Crystal; Space group; System; Method; Remark; Result
LiYAuTl; F-43m; -; r²SCAN; -; formation energy per atom -0.59 eV per atom
1T-titanium(IV) telluride; -; shear strain of +3% between the [1-100] and [11-20] directions; DFT-LDA; without LO-TO splitting; highest phonon wavenumber at q = 0 (without LO–TO splitting) 278 cm-1
Ge4SF6; R3; at 4.5 GPa; r2SCAN+D3(BJ); without LO-TO splitting; highest phonon wavenumber at q = 0 (without LO–TO splitting) 497 cm-1
Y2SSe2; Immm; -1.5% biaxial strain in the (100) plane; HSE; -; calculated energy gap 1.93 eV
BiSbSeTe2; P2/m; -1.5% uniaxial strain along [010]; r2SCAN+rVV10; -; calculated direct band gap 0.345 eV
Nd3SrN; Pm-3m; -; GGA-PBEsol; -; formation energy per atom -0.37 eV per atom
CaCuO2; P4/mmm; -; rev-vdW-DF2; -; "density of states within about 0.2 eV of the Fermi energy 0.180 states/eV per atom; mean magnitude of the group velocity on the Fermi surface 6.640 10⁵ m/s"
HfMnCoRh; F-43m; -; GGA-PBEsol; without LO-TO splitting; highest phonon wavenumber at q = 0 (without LO–TO splitting) 210 cm-1
CuAsS; Pnma; fixed AgAsS cell; GGA-PBEsol; -; calculated energy gap 0.00 eV
La2YTi; Pmmm; -; GGA-PBEsol; -; "Drude plasma frequency for light polarized along c 3.409 eV; mean ρ_0 × λ over crystal directions 11.18 10⁻¹⁶ Ω m²; resistivity–mean free path product in the basal plane 9.602 10⁻¹⁶ Ω m²; ρλ product along [001] 16.67 10⁻¹⁶ Ω m²; Poisson's ratio (Hill) 0.274; speed of sound (longitudinal, polycrystalline) 3.340 km s⁻¹"
Mg4CdS5; I-4m2; -; GGA-PBEsol; -; low-frequency dielectric constant 7.2
IrC; P63/mmc; fixed IrB cell; r²SCAN; "doubtful; without LO-TO splitting"; highest phonon wavenumber at q = 0 (without LO–TO splitting) 84 cm-1
In5As4Sb; R3m; under uniaxial strain of +1.5% in the [11-20] direction; r²SCAN; -; mean atomic volume 30.0 Å³/atom
vanadium(IV) selenide (VSe2); R3m; at p = 4 GPa; rVV10; -; net magnetization 0.29 Bohr magnetons per atom
YHfZn2; P4/mmm; -; GGA-PBEsol; -; incompressibility 92 GPa
AlAsO4; Cmmm; -; r²SCAN; without LO-TO splitting; highest phonon wavenumber at q = 0 (without LO–TO splitting) 863 cm-1